Computed values

* Sn-doped polar orthorhombic ZrO2 (Pca2₁) with Sn on 6.25% of cation sites, (001) film at -2% biaxial strain, one quasi-random Zr30Sn2O64 cell, single domain, axis 1 the long one and 3 along the polarization as counted from fluorite: DFT (LDA) (remark: not checked against measurements) e33 -1.29 C/m², e31 -0.85 C/m², e32 -1.87 C/m², e15 -0.05 C/m², e24 0.84 C/m²
* HfSiO4 (I41/amd), Al-Ti pair (Al_Si–Ti_Hf), charge -1, Cs symmetry, atom: the defect's Al, with 4 O as neighbours: DFT-r2SCAN on-site force constant along the stiffest axis (all other atoms fixed) 43.0 eV/Å², middle eigenvalue of the on-site force-constant matrix with all other atoms held fixed 26.2 eV/Å², on-site force constant along the softest direction (all other atoms fixed) 24.1 eV/Å²